crystal & system & functional & In-N bond distance (bond to the leaving group) [Å] & imaginary frequency magnitude [cm⁻¹] \\
\hline
transition state for hydrolytic cleavage of the In-N bond of the In(NH$_{2}$)$_{2}$(NH$_{3}$)-NHIn(NH$_{2}$)$_{2}$(NH$_{3}$) cluster of InN under acid attack by H$_{3}$O⁺ in water & 3 further explicit waters, etchant at 1 mol/L, hydrolysis; at this point: In-N breaks & B3LYP-D4/C-PCM & 3.199 & 115 \\